First-principles data

[r²SCAN+rVV10] cadmium selenate (CdSeO4) (Cmcm): theoretical density = 5.07 g/cm^3, formation energy with respect to competing phases = -31 meV per atom, crystal binding energy relative to isolated atoms = 3.60 eV/atom